Computed values

TiRh (P4/mmm) was studied in r2SCAN+SOC, where its average DOS within approximately ±0.2 eV of the Fermi level equals 1.185 states/eV per atom.